First-principles data

According to r2SCAN on r2SCAN+rVV10 geometries, a substrate-free Hf$_{0.5}$Zr$_{0.5}$O$_{2}$ film 6 cation layers thick, cut parallel to the (001) plane of the antipolar Pbca crystal (indexed on a 10.0 × 5.2 × 5.1 Å cell, Hf and Zr in alternate planes, bare, doped with 1 Sr for Hf and 1 O vacancy per 53 Å² cell, dopants in the middle layers) (remark: not checked against measurements; the doped film is only metastable; includes a rearrangement of a face) has a dissolution energy of rocksalt SrO with displaced host cations forming monoclinic HfO$_{2}$ of 0.925 eV per Sr and a magnitude of the doping-induced change in the vacuum-level step of 0.26 eV.